DFT results

Sr2Pd4In3Sb (P-4m2) by r²SCAN => reflectance (450 nm) 50 %, reflectance (550 nm) 69 %, reflectance (633 nm) 73 %, reflectance (650 nm) 74 %
Ca4BiAsN (I4mm) by r2SCAN+rVV10 => absorption of a small sphere in water (400 to 700 nm) 1.7 μm²/μm³, absorption of a small sphere in water (700 to 1350 nm) 20 μm²/μm³
K5AgBr6 (C2/m) by r2SCAN+rVV10 => nearest neighbours (Ag–Br) 2.96 Å, nearest neighbours (K–Br) 3.19 Å
GaHfS (P4/nmm) by r²SCAN => unscreened plasma energy of free electrons 4.89 eV, least unscreened plasma energy over polarisations 1.38 eV, lowest plasmon 19.65 eV, sunlight absorbed by an opaque piece 50 %, daylight through a 10 nm film 37 %, width of hyperbolic range 0.39 eV